Simulation summary

## magnesium silicon phosphide (MgSiP2) in Pna2_1, phosphorus vacancy, Wyck. 4a, frac. coords. 0.1 0.15 0.4
r2SCAN with HSE06 band edges results
remark: further charges may be stable
unpaired electron number in the q = +3 state: 0.00
unpaired electron number in the q = +2 state: 1
unpaired electron number in the q = +1 state: 0.00
unpaired electron number in the q = 0 state: 1
unpaired electron number in the q = -1 state: 0.00

## Ba2HfSe2S2 in I4/mmm, niobium substituting for hafnium
r2SCAN+rVV10 with HSE06 band edges results
remark: further charges may be stable
unpaired electron number in the q = +1 state: 0.00
unpaired electron number in the q = 0 state: 1

## SrCaZnP2 in Cmc2_1, carbon substituting for phosphorus, Wyck. 4a, frac. coords. 0 0.17 0.73
r2SCAN with HSE06 band edges results
remark: further charges may be stable
unpaired electron number in the q = 0 state: 1
unpaired electron number in the q = -1 state: 0.00

## bixbyite In2O3 in Ia-3, B on In's site, site 24d at 0.28 0 0.25
r2SCAN with HSE06 band edges results
unpaired electron number in the q = +4 state: 0.00
unpaired electron number in the q = +3 state: 1
unpaired electron number in the q = +2 state: 0.00
unpaired electron number in the q = +1 state: 1
unpaired electron number in the q = 0 state: 0.00